DFT results

- Gd3SnC (space group Pm-3m): DFT-r2SCAN largest atomic moment 7.02 μB, magnetisation 2.11 T, size of the spin polarisation at Fermi level 57 %, lead of parallel spins over the best other order 34 meV per magnetic atom